DFT-PBE run on tetragonal IrRuGeSi in P4mm, -1% biaxial strain parallel to (001) finished: density of states within about 0.2 eV of the Fermi level = 0.436 states/eV per atom, mean Fermi velocity = 5.419 10⁵ m/s, energy relative to the unstrained cell = 2.394 meV/atom, mean in-plane stress, positive in tension = -3.289 GPa
DFT-PBE run on tetragonal Mo₅Ti in P4/mmm, +2% strain applied along the [100] axis (remark: doubtful: the k-mesh, or the interpolation on it, may be too coarse) finished: density of states within about 0.2 eV of the Fermi level = 0.563 states/eV per atom
DFT-PBE run on tetragonal ZrHf₃C₄ in P4/mmm, at the lattice parameters of Hf₃TiC₄ finished: density of states within about 0.2 eV of the Fermi level = 0.138 states/eV per atom
DFT-r2SCAN run on tetragonal MoTiAg₂O₆ in P4/mmm (remark: doubtful) finished: density of states within about 0.2 eV of the Fermi level = 0.137 states/eV per atom
DFT-PBEsol run on tetragonal Al₂Mo in I4/mmm finished: density of states within about 0.2 eV of the Fermi level = 0.901 states/eV per atom, mean Fermi velocity = 3.073 10⁵ m/s
DFT-PBEsol run on rock-salt TaC finished: density of states within about 0.2 eV of the Fermi level = 0.310 states/eV per atom, mean Fermi velocity = 9.762 10⁵ m/s, shear modulus (Hill average) = 227.1 GPa, Young's modulus (Hill average) = 558.8 GPa, elastic constant C11 = 771.2 GPa, elastic constant C12 = 132.5 GPa [experiment: shear modulus = 220 GPa (B1, 300 K), Young's modulus = 560 GPa, C11 = 595 GPa (B1, single crystal, ultrasonics), C12 = 150 GPa (B1, single crystal, neutron data)]
DFT-PBE run on rhombohedral IrMo in R-3m, +4.5% biaxial strain parallel to (0001) finished: density of states within about 0.2 eV of the Fermi level = 0.924 states/eV per atom, mean Fermi velocity = 5.651 10⁵ m/s, energy relative to the unstrained cell = 105.3 meV/atom, mean in-plane stress, positive in tension = 22.81 GPa
DFT (LDA) run on monoclinic MoWNbS₆ in Cm, +3% biaxial strain parallel to (010) finished: density of states within about 0.2 eV of the Fermi level = 0.310 states/eV per atom
DFT-r2SCAN run on monoclinic MoW₂Nb in Pm, at 2 GPa finished: density of states within about 0.2 eV of the Fermi level = 0.389 states/eV per atom, mean Fermi velocity = 7.851 10⁵ m/s
DFT-r2SCAN run on monoclinic CrTaV₂C₄ in C2/m finished: density of states within about 0.2 eV of the Fermi level = 0.316 states/eV per atom, spin polarisation near the Fermi level = -36.19 %, largest spin moment on one atom = 1.902 μB
DFT-PBE run on cubic AgSb₃ in Pm-3m (remark: doubtful) finished: density of states within about 0.2 eV of the Fermi level = 0.601 states/eV per atom, mean Fermi velocity = 6.459 10⁵ m/s
optB86b-vdW run on tetragonal NbTaSe₅ in I4mm finished: density of states within about 0.2 eV of the Fermi level = 0.527 states/eV per atom
DFT (LDA) run on monoclinic InAg₂ in Cm finished: density of states within about 0.2 eV of the Fermi level = 0.252 states/eV per atom
DFT (LDA) run on tetragonal NiCo₂Ti in P4/mmm, at the lattice parameters of FeCo₂Ni finished: density of states within about 0.2 eV of the Fermi level = 1.151 states/eV per atom, mean Fermi velocity = 2.299 10⁵ m/s, spin polarisation near the Fermi level = 0.85 %, largest spin moment on one atom = 0.288 μB
DFT-PBEsol run on monoclinic PdPtIr₂Si₄ in Pm, -3.6% biaxial (001) strain at constant perpendicular cell length finished: density of states within about 0.2 eV of the Fermi level = 0.143 states/eV per atom, energy relative to the unstrained cell = 65.22 meV/atom, mean in-plane stress, positive in tension = -21.98 GPa
DFT-PBE run on InSb in P4/mmm, at 0.5 GPa finished: density of states within about 0.2 eV of the Fermi level = 0.519 states/eV per atom, mean Fermi velocity = 11.06 10⁵ m/s
DFT-PBEsol run on Pb3PSb in P3m1, at 2 GPa finished: density of states within about 0.2 eV of the Fermi level = 0.294 states/eV per atom
PW91 run on orthorhombic PdCoGe₂ in Pmn2₁, +3% strain applied along the [100] axis finished: density of states within about 0.2 eV of the Fermi level = 0.378 states/eV per atom, energy relative to the unstrained cell = 2.107 meV/atom, uniaxial stress, positive in tension = 1.694 GPa
DFT-PBEsol run on tetragonal MoZrC₂ in P4/mmm, +1.5% biaxial strain parallel to (001) finished: density of states within about 0.2 eV of the Fermi level = 0.432 states/eV per atom, mean Fermi velocity = 6.209 10⁵ m/s, mean in-plane stress, positive in tension = 9.753 GPa
DFT-PBEsol run on hexagonal MoZrN₂ in P-6m2, +1% biaxial strain parallel to (10-10) finished: density of states within about 0.2 eV of the Fermi level = 0.500 states/eV per atom, energy relative to the unstrained cell = 3.136 meV/atom, mean in-plane stress, positive in tension = 4.863 GPa
DFT-PBEsol run on monoclinic Nb₄AsP₃ in C2, +0.75% biaxial strain parallel to (010) (remark: doubtful) finished: density of states within about 0.2 eV of the Fermi level = 0.119 states/eV per atom
RPBE run on tetragonal AlZnCuRe in P4mm, at 8 GPa finished: density of states within about 0.2 eV of the Fermi level = 0.728 states/eV per atom, mean Fermi velocity = 4.256 10⁵ m/s
DFT-PBEsol run on GdLaAg4Sn4 in P4mm, -1% biaxial strain in the (110) plane (remark: doubtful) finished: density of states within about 0.2 eV of the Fermi level = 0.553 states/eV per atom, spin polarisation near the Fermi level = -29.94 %
DFT-r2SCAN run on tetragonal RuNb₃CN₂ in I4mm, at 6 GPa finished: density of states within about 0.2 eV of the Fermi level = 0.517 states/eV per atom